First-principles data

According to DFT (r2SCAN), the recoil ejection of F from the surface of initially bare TiN(100), then modified (added F: 5.6 per nm²) (kick along the outward normal to the F atom, which has 1 F-Ti bond to the surface and is outermost, 0.71 nm² cell at 0 K) has a fluorine–titanium bond length to the surface before the kick of 1.79 Å, a Bader charge on the kicked F atom before the kick of -0.63 e and a mean partial charge from Bader analysis on the titanium attached to it before momentum transfer of 2.03 e.